Relaxed structures from a DFT study of the P vacancy at the P core of the 30° Shockley partial in InP (F-43m)

They can include metastable forms and reference structures, such as a clean host or a free molecule. Learned potentials proposed many of the starting structures, and made any amorphous part.

The defect in the dipole's cell (In288P287, charge -1), relaxed in r2SCAN:
575
Lattice="22.3452 -20.4671 0.9988 21.172 20.4671 -0.9253 0 0 16.707" pbc="T T T"
P 13.011 9.777 -0.408
In 27.552 7.239 -0.255
P 27.525 9.798 -0.252
In 15.437 10.624 -0.276
In 29.917 10.689 -0.343
P 17.883 6.372 -0.23
P 25.146 6.382 -0.195
In 20.303 7.219 -0.194
P 20.286 9.776 -0.205
In 22.701 10.629 -0.2
P 15.47 13.187 -0.247
P 22.712 13.186 -0.156
In 17.895 14.04 -0.167
In 25.121 14.043 -0.194
In 25.214 3.825 -0.137
P 17.97 16.598 -0.07
P 25.151 16.593 -0.103
In 20.396 17.468 -0.045
In 27.996 -2.981 0.231
In 13.498 -2.999 0.272
P 30.532 -7.238 0.391
In 11.144 -6.375 0.431
P 11.113 -3.837 0.384
P 32.977 -3.744 0.369
In 32.952 -6.326 0.484
P 8.75 -7.236 0.629
In 6.371 -2.99 0.76
In 35.419 -2.928 0.853
P 6.407 -0.45 1.034
In 4.078 0.458 1.003
P 42.967 -0.44 1.115
In 40.572 0.423 1.177
P 35.621 -0.394 1.286
P 4.425 2.994 1.265
In 6.902 3.761 1.347
P 6.939 6.339 1.43
In 35.925 3.894 1.52
P 35.967 6.446 1.556
In 9.371 7.179 1.613
P 9.721 -0.508 1.697
P 11.882 2.923 1.742
P 33.52 3.131 1.691
In 31.146 7.308 1.702
P 31.128 9.856 1.728
In 11.798 10.662 1.662
P 14.243 6.376 1.764
P 28.763 6.397 1.827
In 16.665 7.221 1.85
P 16.657 9.782 1.824
In 26.312 10.633 1.844
P 19.164 2.97 1.944
In 14.284 3.813 1.85
In 28.824 3.835 1.887
P 21.518 6.371 1.901
In 23.931 7.222 1.894
P 23.904 9.778 1.887
In 19.077 10.631 1.882
P 19.099 13.19 1.924
P 26.308 13.185 1.886
In 21.515 14.046 1.941
P 31.264 -0.452 1.978
P 26.425 2.972 1.955
In 21.58 3.814 1.963
P 21.576 16.604 2.039
In 23.991 17.474 2.01
P 16.867 -0.427 2.115
P 24.169 -0.443 2.099
In 12.045 0.373 2.086
In 19.281 0.417 2.097
In 26.57 0.417 2.067
P 21.925 -3.838 2.248
P 19.533 -17.483 2.303
In 21.942 -16.622 2.26
P 22.01 -14.063 2.34
In 24.428 -13.216 2.349
P 19.583 -7.237 2.344
In 21.994 -6.393 2.331
In 17.071 -2.975 2.269
In 24.339 -2.995 2.262
In 33.509 0.664 2.335
In 17.2 -13.189 2.397
P 24.45 -10.656 2.373
P 17.201 -10.635 2.417
In 19.61 -9.792 2.371
In 26.874 -9.819 2.419
P 26.861 -7.257 2.382
In 14.738 -6.383 2.424
P 14.68 -3.833 2.372
P 29.235 -3.842 2.353
In 31.654 -2.951 2.393
In 12.357 -9.75 2.539
P 12.322 -7.189 2.546
In 29.283 -6.401 2.458
In 9.892 -2.937 2.451
P 31.733 -10.704 2.56
P 34.166 -7.226 2.6
In 7.536 -6.42 2.732
In 36.601 -6.403 2.829
P 7.547 -3.884 2.81
P 36.662 -3.841 2.924
In 39.11 -3.009 3.025
P 2.979 -0.433 3.124
In 7.811 0.413 3.061
P 39.373 -0.459 3.249
In 0.591 0.432 3.178
In 36.982 0.377 3.356
P 8.11 2.944 3.474
P 37.098 2.963 3.573
P 10.584 6.31 3.737
In 34.767 7.295 3.654
In 10.574 3.722 3.762
In 32.378 3.995 3.806
P 32.342 6.525 3.794
In 13 7.21 3.833
P 13.009 9.785 3.774
In 29.925 10.667 3.836
In 27.553 7.24 3.919
P 27.524 9.794 3.923
In 15.434 10.635 3.902
P 15.46 13.2 3.932
P 15.52 2.967 3.967
P 30.034 2.972 3.963
In 17.943 3.812 4.023
In 25.21 3.82 4.035
P 17.886 6.371 3.95
P 25.148 6.378 3.979
In 20.304 7.218 3.986
P 20.286 9.777 3.972
In 22.7 10.63 3.979
P 22.713 13.189 4.022
In 17.887 14.042 4.015
In 25.123 14.048 3.988
In 30.121 0.391 4.105
P 22.806 2.967 4.057
P 17.95 16.6 4.121
P 25.173 16.608 4.082
In 20.373 17.465 4.138
P 27.73 -0.452 4.192
P 20.551 -0.438 4.17
In 15.613 0.414 4.193
In 22.95 0.413 4.171
P 23.136 -17.475 4.347
P 18.306 -3.837 4.346
In 20.707 -2.989 4.326
P 13.177 -0.428 4.296
In 18.319 -16.629 4.4
In 25.561 -16.616 4.354
P 25.636 -14.058 4.443
In 20.8 -13.211 4.433
P 23.211 -7.246 4.427
In 18.37 -6.391 4.43
P 25.565 -3.851 4.369
In 13.442 -2.971 4.441
In 27.984 -2.996 4.415
P 18.391 -14.065 4.472
In 28.07 -13.232 4.505
P 20.816 -10.651 4.458
P 28.099 -10.663 4.519
In 15.996 -9.792 4.513
In 23.231 -9.804 4.457
P 15.968 -7.243 4.49
In 25.632 -6.408 4.458
P 32.993 -3.73 4.543
P 13.587 -10.625 4.591
In 30.526 -9.807 4.628
P 30.538 -7.23 4.566
In 11.103 -6.32 4.643
P 11.02 -3.738 4.634
In 32.957 -6.316 4.659
P 8.733 -7.253 4.807
In 6.415 -3.013 4.936
In 35.461 -2.968 5.025
In 33.594 0.658 5.135
P 6.647 -0.455 5.155
In 4.242 0.436 5.195
P 42.889 -0.442 5.314
In 40.499 0.427 5.384
P 4.43 2.992 5.443
P 35.842 -0.467 5.49
In 6.867 3.839 5.525
P 6.929 6.396 5.616
In 35.95 3.905 5.676
P 35.972 6.456 5.73
In 9.368 7.206 5.794
In 11.799 10.674 5.841
P 11.833 2.888 5.931
P 33.563 3.111 5.864
P 14.229 6.358 5.944
In 31.137 7.302 5.903
P 31.127 9.844 5.915
In 14.265 3.79 6.029
In 28.81 3.832 6.03
P 28.754 6.392 6.002
In 16.655 7.213 6.025
P 16.65 9.776 5.999
In 26.311 10.624 6.021
P 19.187 2.973 6.121
P 26.413 2.969 6.128
In 21.597 3.818 6.14
P 21.526 6.374 6.078
In 23.937 7.22 6.068
P 23.903 9.776 6.064
In 19.072 10.625 6.059
P 19.097 13.184 6.098
P 26.3 13.176 6.068
In 21.512 14.043 6.117
P 16.955 -0.437 6.235
P 31.468 -0.38 6.181
In 19.348 0.42 6.243
P 21.571 16.601 6.211
In 23.981 17.476 6.183
P 24.137 -0.449 6.284
In 26.529 0.413 6.263
In 21.926 -16.617 6.439
P 21.923 -3.841 6.428
In 17.091 -2.988 6.423
In 24.335 -3 6.441
P 19.514 -17.479 6.481
P 22.004 -14.058 6.519
In 24.422 -13.204 6.529
In 19.612 -9.794 6.55
P 19.581 -7.239 6.522
In 21.993 -6.397 6.51
P 14.703 -3.859 6.486
P 29.26 -3.819 6.527
In 12.088 0.388 6.508
In 17.207 -13.189 6.572
P 17.203 -10.637 6.596
P 24.45 -10.645 6.55
In 26.877 -9.808 6.599
P 26.871 -7.245 6.56
In 14.752 -6.41 6.579
In 29.295 -6.384 6.635
In 31.683 -2.906 6.569
P 31.733 -10.685 6.74
In 12.372 -9.813 6.687
P 12.352 -7.268 6.664
P 34.166 -7.217 6.778
In 7.53 -6.447 6.917
In 9.923 -3.091 6.879
In 36.601 -6.401 7.021
P 7.527 -3.905 7.021
P 36.653 -3.842 7.133
In 39.094 -2.991 7.218
P 2.987 -0.429 7.253
In 0.6 0.435 7.316
In 7.659 0.448 7.334
P 39.319 -0.438 7.479
In 36.925 0.458 7.612
P 8.085 2.969 7.625
P 9.925 -0.626 7.739
P 37.098 3.016 7.763
In 34.759 7.286 7.837
P 10.577 6.318 7.912
P 13.009 9.788 7.95
In 10.564 3.734 7.96
In 32.361 3.908 7.956
P 32.349 6.462 7.965
In 12.997 7.213 8.012
In 29.91 10.648 8.018
P 15.553 2.972 8.134
P 29.995 3.002 8.13
P 17.895 6.386 8.124
In 27.548 7.221 8.101
P 27.514 9.777 8.102
In 15.438 10.63 8.081
P 15.472 13.193 8.11
In 30.171 0.453 8.21
P 22.808 2.966 8.242
In 17.964 3.832 8.192
In 25.214 3.818 8.217
P 25.142 6.374 8.16
In 20.313 7.226 8.162
P 20.287 9.782 8.15
In 22.701 10.629 8.157
P 22.704 13.186 8.201
In 17.897 14.043 8.191
In 25.112 14.038 8.169
P 27.776 -0.436 8.339
In 15.856 0.434 8.349
P 17.972 16.602 8.29
P 25.137 16.592 8.26
In 20.398 17.47 8.321
P 13.522 -0.492 8.425
P 20.533 -0.435 8.368
In 22.936 0.411 8.364
P 23.131 -17.474 8.519
In 25.553 -16.613 8.528
P 18.3 -3.837 8.523
P 25.575 -3.845 8.546
In 20.702 -2.987 8.503
In 18.332 -16.618 8.589
P 25.632 -14.055 8.618
In 20.804 -13.207 8.617
P 20.82 -10.647 8.637
In 23.236 -9.802 8.639
P 23.216 -7.243 8.606
In 18.364 -6.392 8.608
In 25.637 -6.404 8.637
In 13.553 -3.044 8.604
In 27.994 -2.982 8.584
P 18.394 -14.056 8.655
In 28.061 -13.218 8.7
P 28.095 -10.654 8.705
In 15.986 -9.8 8.691
P 15.959 -7.247 8.668
P 30.533 -7.23 8.747
P 32.978 -3.74 8.724
P 13.572 -10.626 8.786
In 30.524 -9.806 8.812
In 11.181 -6.567 8.813
In 32.953 -6.322 8.84
P 11.23 -4.056 8.796
P 8.741 -7.281 8.983
In 6.358 -3.01 9.125
In 35.42 -2.925 9.208
P 6.405 -0.453 9.342
In 4.072 0.462 9.403
P 42.973 -0.44 9.5
In 40.577 0.424 9.546
P 35.62 -0.391 9.639
P 4.409 3.001 9.621
In 6.864 3.821 9.706
P 6.926 6.38 9.801
In 35.925 3.895 9.876
P 35.965 6.447 9.914
P 9.991 -0.647 9.982
P 33.519 3.132 10.046
In 9.367 7.19 9.982
In 11.798 10.665 10.022
P 11.892 2.91 10.079
P 14.245 6.377 10.116
In 31.143 7.297 10.062
P 31.129 9.843 10.093
In 14.297 3.816 10.191
In 28.823 3.83 10.244
P 28.76 6.391 10.186
In 16.668 7.225 10.203
In 23.936 7.226 10.249
P 16.659 9.785 10.18
P 23.908 9.783 10.242
In 19.079 10.634 10.239
In 26.317 10.635 10.198
P 26.317 13.189 10.239
P 31.261 -0.452 10.332
P 19.179 2.975 10.303
P 26.424 2.97 10.311
In 21.591 3.821 10.319
P 21.524 6.377 10.258
P 19.104 13.193 10.282
In 21.521 14.049 10.303
In 12.271 0.388 10.44
In 26.568 0.415 10.422
P 21.589 16.607 10.402
In 24.006 17.478 10.384
P 16.957 -0.435 10.494
P 24.166 -0.443 10.457
In 19.349 0.424 10.464
In 21.94 -16.621 10.626
P 21.924 -3.837 10.604
In 17.115 -2.986 10.618
In 24.339 -2.995 10.616
P 19.531 -17.481 10.663
P 22.008 -14.062 10.7
In 24.428 -13.217 10.717
P 24.448 -10.656 10.733
In 19.608 -9.793 10.725
P 26.859 -7.257 10.743
P 19.582 -7.237 10.698
In 21.994 -6.393 10.686
P 14.736 -3.872 10.699
P 29.231 -3.841 10.708
In 31.651 -2.951 10.747
In 33.506 0.664 10.689
In 17.199 -13.189 10.752
P 17.199 -10.635 10.774
In 26.873 -9.82 10.791
In 14.761 -6.42 10.771
In 29.28 -6.4 10.815
In 9.993 -3.116 10.793
P 31.731 -10.696 10.921
In 12.376 -9.815 10.91
P 12.363 -7.271 10.937
P 34.166 -7.224 10.956
In 7.545 -6.419 11.082
In 36.601 -6.402 11.186
P 7.581 -3.875 11.156
P 36.66 -3.841 11.279
In 7.867 0.384 11.272
In 39.108 -3.009 11.383
P 3.027 -0.435 11.533
P 39.367 -0.459 11.607
In 0.626 0.429 11.559
In 36.977 0.378 11.712
P 8.148 2.906 11.76
P 37.096 2.964 11.929
In 34.77 7.287 12.022
In 10.605 3.683 12.137
P 10.589 6.279 12.086
P 13.008 9.772 12.128
In 32.377 3.994 12.162
P 32.343 6.523 12.153
In 12.998 7.193 12.192
In 29.926 10.685 12.195
P 15.519 2.96 12.315
P 30.033 2.972 12.319
P 17.887 6.372 12.304
P 25.152 6.385 12.335
In 20.306 7.223 12.342
In 27.556 7.249 12.276
P 20.294 9.783 12.328
P 27.529 9.806 12.279
In 15.431 10.628 12.259
In 22.71 10.641 12.336
P 15.459 13.194 12.287
In 25.151 14.067 12.349
P 22.811 2.971 12.416
In 17.941 3.814 12.377
In 25.213 3.826 12.392
P 22.737 13.201 12.379
In 17.885 14.038 12.371
P 25.234 16.627 12.437
P 27.727 -0.452 12.548
In 15.68 0.415 12.549
In 22.962 0.418 12.538
In 30.118 0.391 12.46
P 17.95 16.597 12.476
In 20.374 17.461 12.495
P 13.275 -0.463 12.624
P 20.566 -0.435 12.554
P 23.145 -17.476 12.709
In 25.573 -16.629 12.729
P 18.313 -3.837 12.716
P 25.562 -3.849 12.727
In 13.495 -3.007 12.747
In 20.713 -2.987 12.688
In 18.317 -16.626 12.758
P 18.387 -14.063 12.83
P 25.639 -14.069 12.809
In 20.796 -13.208 12.791
P 20.812 -10.648 12.814
In 23.228 -9.802 12.815
P 23.207 -7.244 12.784
In 18.374 -6.391 12.789
In 25.628 -6.406 12.817
In 27.981 -2.995 12.77
In 28.076 -13.252 12.901
P 28.1 -10.679 12.89
In 15.998 -9.791 12.875
P 15.973 -7.242 12.86
P 30.535 -7.232 12.922
P 32.99 -3.732 12.897
P 13.594 -10.636 12.979
In 30.523 -9.809 12.989
In 11.127 -6.349 13.002
In 32.954 -6.318 13.014
P 11.089 -3.781 12.979
P 8.742 -7.23 13.165
In 6.484 -2.967 13.307
In 35.457 -2.97 13.379
P 6.896 -0.436 13.546
In 33.59 0.657 13.488
In 4.412 0.4 13.576
P 42.886 -0.446 13.667
In 40.497 0.428 13.737
P 35.836 -0.47 13.844
P 4.476 2.964 13.799
In 6.943 3.708 13.894
In 35.95 3.904 14.035
P 6.959 6.3 13.981
P 35.974 6.454 14.097
In 9.374 7.181 14.144
P 33.562 3.109 14.219
In 11.797 10.662 14.193
P 11.779 2.699 14.276
P 14.205 6.288 14.294
In 31.139 7.315 14.258
P 31.13 9.859 14.271
In 14.199 3.693 14.378
In 28.812 3.839 14.385
P 21.534 6.383 14.433
P 28.758 6.4 14.357
In 16.629 7.179 14.377
In 23.946 7.241 14.423
P 16.642 9.75 14.352
P 23.93 9.802 14.418
In 19.064 10.612 14.412
In 26.34 10.676 14.376
P 26.369 13.241 14.422
P 31.466 -0.382 14.535
P 19.182 2.976 14.477
P 26.416 2.973 14.484
In 21.595 3.825 14.495
P 19.098 13.175 14.451
In 21.515 14.039 14.469
In 24 17.471 14.526
P 16.935 -0.436 14.626
P 24.141 -0.445 14.65
In 19.332 0.423 14.618
In 26.532 0.417 14.623
P 21.585 16.598 14.559
In 11.769 0.05 14.688
P 19.517 -17.479 14.836
In 21.93 -16.619 14.797
P 21.922 -3.838 14.792
In 17.079 -2.988 14.787
In 24.334 -2.996 14.8
P 22.003 -14.059 14.873
In 17.206 -13.184 14.93
In 24.42 -13.207 14.886
P 24.449 -10.647 14.905
In 19.61 -9.789 14.908
P 19.579 -7.234 14.885
P 26.869 -7.247 14.915
In 14.753 -6.383 14.941
In 21.991 -6.393 14.868
P 14.686 -3.835 14.864
P 29.259 -3.82 14.881
In 31.681 -2.908 14.923
P 17.202 -10.631 14.96
In 26.876 -9.811 14.96
In 29.292 -6.384 14.99
P 31.732 -10.706 15.091
In 12.37 -9.782 15.062
P 12.352 -7.233 15.053
P 34.163 -7.227 15.131
In 10.062 -2.582 15.076
In 7.604 -6.309 15.275
In 36.597 -6.406 15.373
P 7.702 -3.738 15.38
P 36.649 -3.847 15.485
In 39.089 -2.995 15.568
P 3.013 -0.435 15.565
In 0.622 0.436 15.647
P 39.311 -0.442 15.825
In 8.075 0.232 15.942
In 36.919 0.456 15.964
P 8.191 2.834 16.01
P 37.098 3.012 16.117
In 34.757 7.3 16.195
In 10.616 3.713 16.299
In 32.363 3.913 16.31
P 10.593 6.297 16.255
P 32.351 6.468 16.317
In 13.004 7.2 16.356
P 15.518 2.96 16.49
P 29.997 3.005 16.483
In 17.935 3.816 16.543
In 30.175 0.456 16.565
P 22.807 2.969 16.594
P 13.31 -0.468 16.737
P 20.521 -0.433 16.734
P 27.781 -0.435 16.694
In 15.686 0.413 16.68
In 22.926 0.414 16.723
P 23.151 -17.475 16.868
In 18.331 -16.618 16.941
In 25.581 -16.625 16.874
P 18.284 -3.829 16.892
P 25.577 -3.842 16.9
In 20.69 -2.985 16.864
P 18.394 -14.057 17.008
P 25.641 -14.065 16.964
In 28.08 -13.253 17.039
In 20.802 -13.206 16.969
P 20.82 -10.647 16.99
In 23.234 -9.8 16.991
P 15.95 -7.227 17.035
P 23.217 -7.242 16.959
In 18.357 -6.384 16.969
In 25.636 -6.4 16.989
P 28.1 -10.68 17.051
P 13.571 -10.609 17.15
In 15.983 -9.781 17.05
In 30.523 -9.815 17.159
